Formula & Case & Functional & Shortest Sr–Se bond length, q = 0 [Å] & off-centre displacement of the Sr atom at charge 0 [Å] & Shortest Sr–Se bond length, q = -1 [Å] & off-centre displacement of the Sr atom at charge -1 [Å] & Shortest Sr–Se bond length, q = -2 [Å] & off-centre displacement of the Sr atom at charge -2 [Å] \\
\hline
2H-MoSe2 & strontium incorporated on the molybdenum sublattice (Sr_Mo) & DD-RSH-CAM & 2.76 & 0.20 & 2.79 & 0.02 & 2.79 & 0.03 \\